{"compound": "RbH2I3O9", "space_group": "P1", "method": "r²SCAN", "hole effective mass at 23° from [11−1] [m₀]": 2.5, "hole effective mass at 6° from [111] [m₀]": 5.7, "hole effective mass at 5° from [1−10] [m₀]": 7.6}